harmonic transition-state theory on RPBE//rev-vdW-DF2 predicts that the reaction Ti(cyclo[CCHCHCHCH])(CH3)2(Cp)* → Ti(CH3)2(Cp)* + cyclo[CCHCHCHCH]* on Si/Ti-terminated C54-TiSi2(131) (axes a < b < c) (remark: an adsorbate's ring lies on the surface, and has nearly left its metal) has a log10 of the forward rate constant in s⁻¹ (200 °C) of 3.5, a log10 of the forward rate constant in s⁻¹ (300 °C) of 5.3 and a log10 of the forward rate constant in s⁻¹ (400 °C) of 6.6.
harmonic transition-state theory on rev-vdW-DF2 gives SiCl3CH3* → SiCl2CH3* + Cl* on the Si-terminated Mo5Si3(110) surface (remark: this method missed its lab check on barriers) a log10 of the forward rate constant in s⁻¹ (200 °C) of 5.9, a log10 of the forward rate constant in s⁻¹ (300 °C) of 6.9, a log10 of the forward rate constant in s⁻¹ (400 °C) of 7.7, a log10 of the backward rate constant in s⁻¹ (300 °C, per site at unit coverages) of -4.1 and a log10 of the reaction probability per collision from the gas (300 °C) of -5.9.
harmonic transition-state theory on rev-vdW-DF2 gives the reaction cyclo[C(CH3)(SiH3)CHCHCHCH]* → cyclo[C(CH3)(SiH2)CHCHCHCH]* + H* on Si-terminated ZrSi2(021) (axes c < a < b) (remark: this method missed its lab check on barriers) a log10 of the forward rate constant in s⁻¹ (200 °C) of 11.4, a log10 of the forward rate constant in s⁻¹ (300 °C) of 11.8, a log10 of the forward rate constant in s⁻¹ (400 °C) of 12.0, a log10 of the backward rate constant in s⁻¹ (300 °C, per site at unit coverages) of 3.6 and a log10 of the reaction probability per collision from the gas (300 °C) of 0.0.
harmonic transition-state theory on RPBE//rev-vdW-DF2 gives the reaction Ni(iPr-dad)2* → Ni(iPr-dad)* + iPr-dad* on Al/Ni-terminated NiAl(110) precovered with 1.8 CH3CH(CH2)CH3 per nm² (1.64 nm² cell, iPr-dad: 1,4-diisopropyl-1,4-diazabutadiene) (remark: DFT didn't follow the whole path; may be too fast, as any rise to the separated fragments isn't counted; the reactant is unbound in this method, so this means little) a log10 of the forward rate constant in s⁻¹ (200 °C) of -14.7, a log10 of the forward rate constant in s⁻¹ (300 °C) of -10.3 and a log10 of the forward rate constant in s⁻¹ (400 °C) of -7.2.
harmonic transition-state theory on RPBE//rev-vdW-DF2 predicts that the surface step Al(CH3)2* → Al(CH3)* + CH3* on aluminum/copper-terminated η2-CuAl(001), cell axes b < c < a has a log10 of the forward rate constant in s⁻¹ (200 °C) of 10.3, a log10 of the forward rate constant in s⁻¹ (300 °C) of 10.8, a log10 of the forward rate constant in s⁻¹ (400 °C) of 11.2 and a log10 of the backward rate constant in s⁻¹ (300 °C, per site at unit coverages) of 6.2.
harmonic transition-state theory on optB88-vdW//rev-vdW-DF2 predicts that the reaction Co(acac)3* → Co(CH3C(O)CHC(CH2)O)(acac)2* + H* on Si-terminated CoSi2(111) precovered with 5.4 Cl per nm² (1.49 nm² cell, acac: acetylacetonate) (remark: the same calculation in rev-vdW-DF2 missed its lab check on clean surfaces' barriers; may be too fast, as any rise to the separated fragments isn't counted) has a log10 of the forward rate constant in s⁻¹ (200 °C) of 3.5, a log10 of the forward rate constant in s⁻¹ (300 °C) of 5.1 and a log10 of the forward rate constant in s⁻¹ (400 °C) of 6.3.
harmonic transition-state theory on optB88-vdW//rev-vdW-DF2 predicts that the reaction Ir(CH2CHCHCH2)(Cp)* → Ir(CH2CHCCH2)(Cp)* + H* on Ir(111) precovered with 1.9 (Cp) per nm² (1.61 nm² cell) (remark: the same calculation in rev-vdW-DF2 missed its lab check on clean surfaces' barriers; the layer has a lower arrangement that the search missed; may be too fast, as any rise to the separated fragments isn't counted) has a log10 of the forward rate constant in s⁻¹ (200 °C) of 9.4, a log10 of the forward rate constant in s⁻¹ (300 °C) of 10.0 and a log10 of the forward rate constant in s⁻¹ (400 °C) of 10.4.
harmonic transition-state theory on optB88-vdW//rev-vdW-DF2 gives cyclo[CH2CH2CH2CH2CH2CH2]_ads → cyclo[CH2CH2CH2CH2CH2CH]_ads + H_ads at the platinum (111) surface (remark: the same calculation in rev-vdW-DF2 missed its lab check on barriers) a log10 of the forward rate constant in s⁻¹ (200 °C) of 5.5, a log10 of the forward rate constant in s⁻¹ (300 °C) of 6.8, a log10 of the forward rate constant in s⁻¹ (400 °C) of 7.7, a log10 of the backward rate constant in s⁻¹ (300 °C, per site at unit coverages) of 6.4 and a log10 of the reaction probability per collision from the gas (300 °C) of -1.2.
harmonic transition-state theory on rev-vdW-DF2 predicts that the reaction PtCl2(CO)2* + Si* → PtCl(CO)2* + SiCl* on Si-terminated PtSi(011) (axes b < a < c) precovered with 15.8 Si per nm² (1.58 nm² cell) (remark: this method missed its lab check on clean surfaces' barriers; the surface itself rearranges; an adsorbed state may be short-lived; the search may have missed a lower arrangement of the layer; a lower path, on which other bonds change too, may exist; the barrier may be too low, as DFT didn't follow the whole path; DFT didn't follow the whole path; may be too fast, as any rise to the separated fragments isn't counted; further bonds break past the saddle) has a log10 of the forward rate constant in s⁻¹ (200 °C, per site at unit coverages) of 1.8, a log10 of the forward rate constant in s⁻¹ (300 °C, per site at unit coverages) of 3.8 and a log10 of the forward rate constant in s⁻¹ (400 °C, per site at unit coverages) of 5.2.
harmonic transition-state theory on RPBE//rev-vdW-DF2 predicts that the reaction MoO(acac)2(OH)* → MoO(acac)2* + OH* on Mo(111) (acac: acetylacetonate) (remark: close to its periodic image, so may depend on the cell's size) has a log10 of the forward rate constant in s⁻¹ (200 °C) of 11.4, a log10 of the forward rate constant in s⁻¹ (300 °C) of 11.8, a log10 of the forward rate constant in s⁻¹ (400 °C) of 12.1 and a log10 of the backward rate constant in s⁻¹ (300 °C, per site at unit coverages) of 9.4.
harmonic transition-state theory on optB88-vdW//rev-vdW-DF2 gives CH3OH(ad) → CH3O(ad) + H(ad) on EtCp/Ru(10-15) (EtCp precoverage 1.8 × 10¹⁴ cm⁻²) (1.69 nm² cell) (remark: the same calculation in rev-vdW-DF2 missed its lab check on clean surfaces' barriers) a log10 of the forward rate constant in s⁻¹ (200 °C) of 9.3, a log10 of the forward rate constant in s⁻¹ (300 °C) of 10.0, a log10 of the forward rate constant in s⁻¹ (400 °C) of 10.4 and a log10 of the backward rate constant in s⁻¹ (300 °C, per site at unit coverages) of 0.4.
harmonic transition-state theory on rev-vdW-DF2 gives Si3H8* → SiH3SiHSiH3* + H* on the Si-terminated tetragonal MoSi2(112) surface with 4.0 N(CH3)2/nm² preadsorbed (1.24 nm² cell) (remark: this method missed its lab check on clean surfaces' barriers) a log10 of the forward rate constant in s⁻¹ (200 °C) of -0.3, a log10 of the forward rate constant in s⁻¹ (300 °C) of 1.7, a log10 of the forward rate constant in s⁻¹ (400 °C) of 3.1, a log10 of the backward rate constant in s⁻¹ (300 °C, per site at unit coverages) of 3.2 and a log10 of the reaction probability per collision from the gas (300 °C, if the layer doesn't block it) of -11.6.